compound; system; functional; remark; EB(F 1s) (adsorbate-free surface E_vac = 0, calibrated to one experimental line) [eV]
clean monoclinic HfO2(-111) slab; "F atom (bonded to Si; F-Si 1.63 Å) of intact adsorbed SiF4, coverage 0.76 per nm²"; r2SCAN ΔSCF on r2SCAN+rVV10 geometries; "its lab check passed, but had no case like this; at best metastable, as a reacted form is lower"; 690.72